Calculated properties

Crystal  Symmetry  Case  Theory  Density of states within about 0.2 eV of the Fermi level [states/eV per atom]
Au4Al intermetallic  I4/m  (101) surface, d_slab = 11.6 Å  HSE06  0.253
CaAuAs (calcium gold arsenide)  -  (11-20) surface slab, thickness ≈ 11 Å, indices referred to the ordered cell, Bi substituted for the outermost As  r2SCAN  0.274